First-principles data

- h-BN in P63/mmc, N on B's site next to O on N's site, at the measured lattice, charge -1, Cs symmetry: RPBE average distance between the defect O atom and 2 neighboring B atoms 1.386 Å, average distance between the defect N atom and 2 neighboring N atoms 1.462 Å